formula; symmetry; case; method; remark; result
Ca1 Co1 La2 O6; R-3; -; PBEsol+DMFT at 600 K with no U on the anions, paramagnetic, from the conductivity under 0.5 eV; as a metal, which may be false; plasma energy of the conductivity under 0.5 eV by DMFT 0.42 eV
Na2 O1 S2 Si1; Cmc2_1; (100) surface plane; r²SCAN+rVV10; -; ionization energy 5.36 eV
Mg1 Pt4 Zr1; F-43m; -; Meep, on r²SCAN; -; "contrast of the mask's dense lines 94.4 %; mask's difference in best focus between two pitches 7.5 nm"
Ge1 O5 Pb3; P2_1; -; r²SCAN; -; "mean linear thermal expansion at 300 K in the full quasi-harmonic approximation by r2SCAN 12.4 10⁻⁶/K; share of the positive part of the expansion at 300 K that modes with a negative Grüneisen parameter cancel, by r2SCAN 4 %"
Ta2Co6C; Fm-3m; -; r²SCAN; -; volume 11.0 Å³ per atom
chalcopyrite magnesium germanium diphosphide; -; -; r²SCANh; -; formation energy -0.41 eV per atom
CsGaS2-mC16; C2/c; -; r²SCAN; -; electronic permittivity by r2SCAN 3.53
Mg2 Pd3 Sc3; P6_3/mcm; (10-10) surface plane; r²SCAN; -; surface energy 1.21 J/m²
Kurrol's salt (NaPO3); P21/c; -; r²SCAN, from the elastic constants; -; "longitudinal sound speed of a polycrystal 5.26 km/s; shear sound speed of a polycrystal 3.01 km/s; Debye temperature from the elastic constants 421 K"
Bi7 F11 O5; C2; -; r²SCAN; -; formation energy -2.20 eV per atom
Cd1 Ni2 Pr2; P4/mbm; -; r²SCAN; -; "spin polarisation of the current, negative for the minority spin 0.00 %; lowest plasma frequency of any direction 3.20 eV; highest plasma frequency of any direction 3.79 eV; resistivity times mean free path 17.9 10⁻¹⁶ Ω m²; resistivity times mean free path, along the best axis 13.6 10⁻¹⁶ Ω m²; resistivity times mean free path, along the worst axis 21.3 10⁻¹⁶ Ω m²"
Ag1 Al1 S4 Zn2; I-42m; -; ensemble Monte Carlo (on r²SCAN's valleys corrected by HSE06); -; "fall of the electrons' velocity between the field of its maximum and twice that field 32 %; maximum drift velocity of electrons 1.873 10⁷ cm/s; field at which electrons reach 90% of their maximum velocity 61 kV/cm; electron mobility along the field by Monte Carlo 430 cm²/(V s); field at the electrons' peak velocity 80 kV/cm; mean energy of electrons at 100 kV/cm 0.550 eV"